5-atom Bi nucleus on a Ru(0001) substrate, lowest flat-lying form by r²SCAN+rVV10 → minimum Bi-Bi interatomic distance in the cluster 3.30 Å, minimum distance to surface Ru atoms 2.67 Å, cluster charge by Bader (QTAIM) partitioning 0.91 e, cluster net spin magnetic moment from Hirshfeld analysis 0.0 Bohr magnetons, E_adh, frozen free-cluster reference (positive = bound) 16.80 eV
3-atom Bi nucleus on a Mo(110) substrate, lowest heaped or upright form by r²SCAN+rVV10 → minimum Bi-Bi interatomic distance in the cluster 2.91 Å, minimum distance to surface Mo atoms 2.72 Å, cluster charge by Bader (QTAIM) partitioning -0.46 e, cluster net spin magnetic moment from Hirshfeld analysis 0.0 Bohr magnetons, E_adh, frozen free-cluster reference (positive = bound) 5.90 eV
4-atom Bi nucleus on a Cu(100) substrate, lowest flat-lying form by r²SCAN+rVV10 → minimum Bi-Bi interatomic distance in the cluster 3.16 Å, minimum distance to surface Cu atoms 2.61 Å, cluster charge by Bader (QTAIM) partitioning 0.36 e, cluster net spin magnetic moment from Hirshfeld analysis 0.0 Bohr magnetons, E_adh, frozen free-cluster reference (positive = bound) 8.31 eV
5-atom Bi cluster on the bare (001) surface of tetragonal, β-Mo2N-type W2N, lowest flat-lying form by PBEsol (remark: the surface is metastable, as it has a lower form) → minimum Bi-Bi interatomic distance in the cluster 2.97 Å, minimum distance to surface W atoms 2.88 Å, cluster charge by Bader (QTAIM) partitioning -0.55 e, cluster net spin magnetic moment from Hirshfeld analysis 0.0 Bohr magnetons, E_adh, frozen free-cluster reference (positive = bound) 16.01 eV
4-atom Bi nucleus on a Ti(0001) substrate, lowest flat-lying form by PBEsol (remark: the program warned about an electronic state; the slab's magnetism may be an artefact) → minimum Bi-Bi interatomic distance in the cluster 3.34 Å, minimum distance to surface Ti atoms 2.68 Å, cluster net spin magnetic moment from Hirshfeld analysis 0.0 Bohr magnetons, E_adh, frozen free-cluster reference (positive = bound) 13.63 eV
a 2-atom Bi cluster on monolayer WSe2, lowest heaped or upright form by r²SCAN+rVV10 → minimum Bi-Bi interatomic distance in the cluster 2.67 Å, minimum distance to surface Se atoms 3.72 Å, cluster charge by Bader (QTAIM) partitioning 0.04 e, cluster net spin magnetic moment from Hirshfeld analysis 0.0 Bohr magnetons, E_adh, frozen free-cluster reference (positive = bound) 0.29 eV